{"formula": "SiH3F/Mo(111)", "xc": "RPBE//rev-vdW-DF2", "remark": "the same calculation in rev-vdW-DF2 missed its lab check on binding energies; some starts fell apart, so it may be short-lived", "harmonic-oscillator adsorption free energy at 10 Pa, 200 °C [eV]": 0.20, "harmonic-oscillator adsorption free energy at 10 Pa, 300 °C [eV]": 0.44, "harmonic-oscillator adsorption free energy at 10 Pa, 400 °C [eV]": 0.68}
{"formula": "EtCpH adsorbed on Al-terminated RuAl(100)", "case": "EtCpH: 1-ethylcyclopentadiene", "xc": "rev-vdW-DF2", "remark": "this method missed its lab check on binding energies", "harmonic-oscillator adsorption free energy at 10 Pa, 200 °C [eV]": -0.09, "harmonic-oscillator adsorption free energy at 10 Pa, 300 °C [eV]": 0.21, "harmonic-oscillator adsorption free energy at 10 Pa, 400 °C [eV]": 0.50}
{"formula": "C2H4 adsorbed on Ni-terminated δ-Ni2Si(100) (axes b < a < c)", "xc": "optB88-vdW//rev-vdW-DF2", "remark": "the same calculation in rev-vdW-DF2 missed its lab check on binding energies", "harmonic-oscillator adsorption free energy at 10 Pa, 200 °C [eV]": -0.14, "harmonic-oscillator adsorption free energy at 10 Pa, 300 °C [eV]": 0.09, "harmonic-oscillator adsorption free energy at 10 Pa, 400 °C [eV]": 0.32}
{"formula": "CH3C(O)NCH2/Ni(111)", "xc": "optB88-vdW//rev-vdW-DF2", "remark": "the same calculation in rev-vdW-DF2 missed its lab check on binding energies", "harmonic-oscillator adsorption free energy at 10 Pa, 200 °C [eV]": -0.71, "harmonic-oscillator adsorption free energy at 10 Pa, 300 °C [eV]": -0.41, "harmonic-oscillator adsorption free energy at 10 Pa, 400 °C [eV]": -0.11}
{"formula": "MoOCl4 adsorbed on tetragonal MoSi2(110) with mixed Mo/Si termination", "xc": "r2SCAN+rVV10//rev-vdW-DF2", "remark": "the same calculation in rev-vdW-DF2 missed its lab check on binding energies", "harmonic-oscillator adsorption free energy at 10 Pa, 200 °C [eV]": -3.77, "harmonic-oscillator adsorption free energy at 10 Pa, 300 °C [eV]": -3.49, "harmonic-oscillator adsorption free energy at 10 Pa, 400 °C [eV]": -3.22}
{"formula": "Al(Me-amd)(CH3)2 adsorbed on Cu(111)", "case": "Me-amd: N,N'-dimethylacetamidinate", "xc": "r2SCAN+rVV10//rev-vdW-DF2", "remark": "the same calculation in rev-vdW-DF2 missed its lab check on binding energies", "harmonic-oscillator adsorption free energy at 10 Pa, 200 °C [eV]": 0.23, "harmonic-oscillator adsorption free energy at 10 Pa, 300 °C [eV]": 0.56, "harmonic-oscillator adsorption free energy at 10 Pa, 400 °C [eV]": 0.89}
{"formula": "O2 adsorbate on the Al/Ir-terminated IrAl(110) facet", "xc": "RPBE//rev-vdW-DF2", "remark": "the same calculation in rev-vdW-DF2 missed its lab check on binding energies; some starts fell apart, so it may be short-lived", "harmonic-oscillator adsorption free energy at 10 Pa, 200 °C [eV]": 0.69, "harmonic-oscillator adsorption free energy at 10 Pa, 300 °C [eV]": 0.94, "harmonic-oscillator adsorption free energy at 10 Pa, 400 °C [eV]": 1.18}
{"formula": "SiO adsorbed on the Si-terminated C54 TiSi2(111) surface", "xc": "optB88-vdW//rev-vdW-DF2", "remark": "the same calculation in rev-vdW-DF2 missed its lab check on binding energies", "harmonic-oscillator adsorption free energy at 10 Pa, 200 °C [eV]": -0.98, "harmonic-oscillator adsorption free energy at 10 Pa, 300 °C [eV]": -0.73, "harmonic-oscillator adsorption free energy at 10 Pa, 400 °C [eV]": -0.48}
{"formula": "CH3C(CH2)CH3/W(110)", "xc": "rev-vdW-DF2", "remark": "this method missed its lab check on binding energies", "harmonic-oscillator adsorption free energy at 10 Pa, 200 °C [eV]": -0.43, "harmonic-oscillator adsorption free energy at 10 Pa, 300 °C [eV]": -0.15, "harmonic-oscillator adsorption free energy at 10 Pa, 400 °C [eV]": 0.12}
{"formula": "WOI/t-WSi2(112) (Si-terminated)", "xc": "r2SCAN+rVV10//rev-vdW-DF2", "remark": "the same calculation in rev-vdW-DF2 missed its lab check on binding energies", "harmonic-oscillator adsorption free energy at 10 Pa, 200 °C [eV]": -4.93, "harmonic-oscillator adsorption free energy at 10 Pa, 300 °C [eV]": -4.62, "harmonic-oscillator adsorption free energy at 10 Pa, 400 °C [eV]": -4.32}
{"formula": "Si(CH3)3(OH)/Ru(0001)", "xc": "rev-vdW-DF2", "remark": "this method missed its lab check on binding energies", "harmonic-oscillator adsorption free energy at 10 Pa, 200 °C [eV]": 0.34, "harmonic-oscillator adsorption free energy at 10 Pa, 300 °C [eV]": 0.58, "harmonic-oscillator adsorption free energy at 10 Pa, 400 °C [eV]": 0.83}
{"formula": "CH3N(CH3)CH2CHNCH3 on Si-terminated CoSi2(111)", "xc": "r2SCAN+rVV10//rev-vdW-DF2", "remark": "the same calculation in rev-vdW-DF2 missed its lab check on binding energies", "harmonic-oscillator adsorption free energy at 10 Pa, 200 °C [eV]": -0.86, "harmonic-oscillator adsorption free energy at 10 Pa, 300 °C [eV]": -0.54, "harmonic-oscillator adsorption free energy at 10 Pa, 400 °C [eV]": -0.22}